| compound | symmetry | case | theory | remark | defect formation energy [eV] |
|---|---|---|---|---|---|
| La4CSe3 | #13 | Se_{C}⁰, 32-atom simulation cell, with respect to the elemental phases | PBEsol | - | -3.86 |
| MgSc6HfN8 | #12 | Vac_{N}⁰ (next to 2 Hf and 4 Sc), 48-atom simulation cell, with respect to the elemental phases | PBEsol | - | 3.63 |
| Hf3Ru2Ir | #123 | Vac_{Ru}⁰, 24-atom simulation cell, with respect to the elemental phases | BLYP | doubtful: it includes the strain energy of another functional's geometry | 1.48 |
| Ca2Ir3Si | #166 | Vac_{Si}⁰, 24-atom simulation cell, with respect to the elemental phases | PBEsol | - | 3.58 |
| Sc3GaN4 | C2/m | neutral Ga vacancy, 32-atom cell, from the pure elements | r2SCAN+D3(BJ) | - | 6.24 |
| ordered ZnS0.75Se0.25 | #8 | Vac_{S}⁰ (site 5 of 6), 32-atom simulation cell, with respect to the elemental phases | r2SCAN | - | 4.13 |
| ZnNbF6 | #148 | F_{i}⁰, 32-atom simulation cell, with respect to the elemental phases | SOGGA | doubtful: it includes the strain energy of another functional's geometry | -3.84 |
| Ba2H3I | #164 | Vac_{I}⁰, 24-atom simulation cell, with respect to the elemental phases | PBEsol | - | 3.75 |
| ordered Sc0.5Al0.5N | #26 | Al_{i}⁰, 32-atom simulation cell, with respect to the elemental phases | LDA | doubtful: it includes the strain energy of another functional's geometry | 3.52 |
| Bi2Sb2Se3Te3 | C2/m | neutral F interstitial, 30-atom cell, from the pure elements | r2SCAN+D3(BJ)-ATM | doubtful | -2.06 |
| NbNi2Al | #194 | Ni_{Nb}⁰, 32-atom simulation cell, with respect to the elemental phases | LDA | doubtful: it includes the strain energy of another functional's geometry | 2.00 |
| ordered Sn0.5Ge0.5 | #8 | H_{i}⁰, 36-atom supercell, Ge-rich conditions | r2SCAN | - | 1.26 |
| Y4AuAsSe2 | P2/m | neutral Y vacancy (next to 2 As, 1 Au and 3 Se), 32-atom cell, from the pure elements | PET-OMat-S (machine-learned potential) | - | 2.62 |
| InGa2P3 | #31 | Ga_{P}⁰ (next to 1 Ga and 3 In), 24-atom simulation cell, with respect to the elemental phases | PBEsol+D3(BJ) | doubtful: it includes the strain energy of another functional's geometry | 2.07 |
| FeMn2S4 | #8 | Fe_{i}⁰, 28-atom simulation cell, with respect to the elemental phases | r2SCAN | doubtful: it includes the strain energy of another functional's geometry | 2.35 |
| Nb2WMoSe8 | P3m1 | neutral Se vacancy (site 4 of 8), 36-atom cell, from the pure elements | r2SCAN+rVV10 | - | 3.73 |
| ordered Ta0.5Nb1.5O5 | #1 | Vac_{Nb}⁰ (site 1 of 3), 28-atom simulation cell, with respect to the elemental phases | r2SCAN+D3(BJ) | doubtful: it includes the strain energy of another functional's geometry | 13.52 |
| NiCu5Al4 | #8 | Al_{Cu}⁰ (next to 6 Al, 4 Cu and 2 Ni), 30-atom simulation cell, with respect to the elemental phases | r2SCAN | - | 0.14 |
| LaRuIn5 | #123 | Vac_{La}⁰, 28-atom simulation cell, with respect to the elemental phases | HSE06 | doubtful: it includes the strain energy of another functional's geometry | 3.69 |
| Nb5Pd2 | #139 | H_{i}⁰, 35-atom supercell, Nb-rich conditions | PET-MAD-S 1.6 (machine-learned potential) | - | -0.49 |
| CrPd14Ga | #123 | Cr_{Pd}⁰ (site 2 of 5), 32-atom simulation cell, with respect to the elemental phases | PET-OMat-S (machine-learned potential) | - | -0.03 |
| Hf5Sn3 | #193 | Sn_{i}⁰, 32-atom supercell, Hf-rich conditions | r2SCAN | doubtful | 0.99 |
| Nb2Mo4IrAl | Pm | neutral Al vacancy, 32-atom cell, from the pure elements | LDA | doubtful: it includes the strain energy of another functional's geometry | 4.13 |
| CaW2B6 | #71 | Ca_{W}⁰, 27-atom simulation cell, with respect to the elemental phases | r2SCAN+rVV10 | doubtful: it includes the strain energy of another functional's geometry | 3.79 |